Simulation summary

PET-MAD-S 1.6 (machine-learned potential) gives scandium cobalt carbide (ScCo₂C) (P6₂22, No. 180) (at 7.5 GPa) a volume per atom of 10.8 A^3/atom.